Computed values

According to r2SCAN+rVV10, an O atom (bonded to 2 Al and 2 Ru of the surface; one of 2 alike) of reacted O2 (split into 2 × O (on Al and Ru)) on clean RuAl(110) slab (coverage 1.00 per nm²) (remark: other products may be lower) has a min. O-Al bond length (to surface) of 1.80 angstrom, an O-Al bond length to surface (max) of 1.81 angstrom, a min. O-Ru bond length (to surface) of 2.35 angstrom, an O-Ru bond length to surface (max) of 2.37 angstrom and a vertical offset Δz from the highest non-H atom of the pre-adsorption surface of 1.1 angstrom.
According to HSE06 on r2SCAN geometries, an O atom (bonded to 3 In; 3.03 Å from the defect) at an O vacancy holding one H (charge +1; as H on metal; the missing O was bonded to 3 In; nearest metals In at 1.9 Å, In at 2.0 Å, In at 2.9 Å, In at 3.6 Å and In at 3.7 Å) in amorphous In2O3 (remark: such values missed their lab check; a learned potential made the glass) has a ¹⁷O NMR quadrupolar coupling parameter C_Q of 5.12 MHz.
According to RPBE, AlAs (F-43m, #216) (in tension along [110], other stresses relaxed) has a true stress at 15% tensile strain of 10.7 GPa, a true stress at 17.5% tensile strain of 11.7 GPa, a true stress at 20% tensile strain of 12.4 GPa, a true stress at 22.5% tensile strain of 13.0 GPa, a true stress at 25% tensile strain of 13.2 GPa and a true stress at 27.5% tensile strain of 13.1 GPa.
According to r2SCAN + one-dimensional multiphonon theory with HSE06 coupling, the boron interstitial (B_i) in 4H-SiC (net spin 1 μB at charge +2 and 0 μB at charge +1) (remark: other routes probably dominate; such values missed their lab check badly, and real capture can be far faster) has a hole capture cross section by direct multiphonon emission at room temperature for the defect in charge state +1 of 3.9e-21 cm².
According to HSE06 on r2SCAN geometries, an O atom (bonded to 1 Ga and 3 Zn; 3.99 Å from the defect) at interstitial H (charge -1; as a hydroxyl; nearest metals Ga at 2.4 Å, Zn at 2.6 Å, In at 2.7 Å, In at 2.7 Å and Zn at 3.0 Å) in amorphous indium gallium zinc oxide with an atomic ratio of In:Ga:Zn = 1:3:6 (remark: such values missed their lab check; a learned potential made the glass; metals trap two of the electrons, and in HSE06 such forms are almost never as stable as charge +1) has a ¹⁷O NMR quadrupolar coupling parameter C_Q of -1.47 MHz.
According to DD-PBE0, one added water molecule (whole or as two hydroxyls) in amorphous In-Ga-Zn oxide (In:Ga:Zn = 3:2:1) (at a site beside a void where it rests at charge 0 as two hydroxyls, with O bonded to Ga at 1.92 Å, In at 2.19 Å, In at 2.40 Å, and O bonded to In at 2.07 Å, In at 2.13 Å, Fermi level at the conduction band minimum, against water vapour) (remark: a learned potential made the glass; not checked against measurements, and a related check on crystals missed; without dispersion; one site in one model) has an E^f (q = 0) of -1.21 eV.
At the LDA on r2SCAN+rVV10 geometries level, a free-standing Hf0.5Zr0.5O2 slab (parent phase: monoclinic P21/c, orientation: (-111), cation layers: 8) (Hf and Zr in alternate planes, with 4 H2O taken up on each face per 44 Å² cell) (remark: not checked against measurements; some molecules are loosely bound and turn easily; sensitive to the arrangement of H) shows a size of the vacuum-level shift from one face to the other of 0.05 eV.
According to PBE0-D3(BJ), the gas-phase reaction Zr(OEt)4 → Zr(OH)(OEt)3 + C2H4 (remark: not checked against measurements) has a Δ‡H at 298 K (one step) of 272.9 kJ mol⁻¹ and a one-step activation entropy at 298 K and 1 bar of 20 J/(mol K).
According to HSE06 on r2SCAN geometries, an H atom (nearest O at 0.994 and 2.52 Å; its O has Ga at 1.86 Å (which has 5 O), In at 2.14 Å (5 O)) at interstitial H (charge 0; as a hydroxyl; nearest metals Ga at 2.1 Å, Ga at 2.4 Å, In at 2.7 Å, Ga at 2.7 Å and Ga at 3.3 Å) in In-Ga-O in the amorphous phase (In:Ga at. ratio 1:5) (remark: a learned potential made the glass; this form is never the stable one in HSE06) has an integrated s spin density within the atom's PAW sphere of -0.002 electrons.
At the DFT-PBEsol level, amorphous Co20Si80 (melt-quenched) (remark: not fully relaxed; a learned potential made the glass) shows a mass density of 3.93 g cm⁻³.
According to DFT-r2SCAN, an O atom (bonded to 3 In and 1 Zn; 3.49 Å from the defect) at an O vacancy (charge 0; the missing O was bonded to 2 In and 2 Zn; nearest metals Zn at 1.5 Å, Zn at 1.9 Å, In at 1.9 Å, In at 2.4 Å and Ga at 3.5 Å) in a-InGaZnO4 cooled at a rate of 270 × 10¹² K/s (remark: such values missed their lab check; a learned potential made the glass) has a ¹⁷O NMR quadrupolar coupling parameter C_Q of 3.30 MHz and a quadrupolar asymmetry of 0.83.
At the transition-state theory on optB88-vdW//r2SCAN+rVV10 level, the reaction O-H* + Hf(MeCp)2Me(OMe) → O-Hf(MeCp)2Me* + MeOH (Hf(MeCp)2Me(OMe) = methoxo(methyl)bis(methylcyclopentadienyl)hafnium) on amorphous Al2O3 surface with an OH density of 7.2 nm⁻² (2.22 nm² cell, gas at 10 Pa) (remark: r2SCAN+rVV10 missed its lab check on sticking probabilities; a lower path may exist; includes a rearrangement of the surface; one patch of a glass that a learned potential made; the slab has a lower form; with estimated vibrations) shows a log10 of the net turnover frequency in s⁻¹ at 150 °C, neglecting competing reactions of 4.0, a log10 of the net turnover frequency in s⁻¹ at 250 °C, neglecting competing reactions of 2.9, a log10 of the net turnover frequency in s⁻¹ at 350 °C, neglecting competing reactions of 1.8 and a log10 of the net turnover frequency in s⁻¹ at 450 °C, neglecting competing reactions of 0.9.
According to transition-state theory on HSE06-D3(BJ)//r2SCAN+rVV10, the reaction NH3(g) → NH2* + H* (dissociative adsorption; NH2 goes to the Ga atom and H to the N atom) at two bonded surface atoms (bare Ga and bare N) on clean (10-10)-oriented GaN with a lone indium atom in the closest of the like top-layer sites not bonded to the reaction site (1.32 nm² cell) (remark: r2SCAN+rVV10 missed its lab check on barriers; the adsorbed state is at another site) has a log k (base 10, s⁻¹) referenced to the adsorbed state, T = 700 °C of 9.1, a log k (base 10, s⁻¹) referenced to the adsorbed state, T = 900 °C of 9.8 and a log k (base 10, s⁻¹) referenced to the adsorbed state, T = 1100 °C of 10.4.
At the transition-state theory on rev-vdW-DF2//r2SCAN+rVV10 level, the reaction Mo(PhEt)2 → C16H19Mo* + H* (by C-H scission; Mo(PhEt)2 = bis(ethylbenzene)molybdenum) at a full inhibitor layer of pyridine (bound by pyridine → C5H4N* + ½ H2; 4.7 per nm²) on clean W(110) (1.48 nm² cell, gas at 10 Pa) (remark: not checked against measurements; a structure isn't fully relaxed; the inhibitors move aside, over an unknown barrier; with estimated vibrations) shows a log10 of the reaction probability per surface collision at 250 °C of -18.5.
At the DFT-HSE06 level, the iron interstitial (Fe_i) in wurtzite GaN (remark: a lower state may be missing; less sure for a partly filled d or f shell; a charge may not be stable; the host's gap may be too narrow; this method missed its lab check) shows a charge-state transition level (+3/+2) referenced to the VBM of 0.15 eV and a charge-state transition level (+3/+2) under the CBM of 3.06 eV.
At the B2GP-PLYP-D3(BJ)//ωB97X-D3(BJ) level, the gas-phase dissociative ionization e⁻ + GaMe3(NHMe2) → GaMe2(NHMe2)⁺ + CH3 + 2 e⁻ (remark: not checked against measurements) shows a thermodynamic threshold (T = 0 K) of 8.00 eV.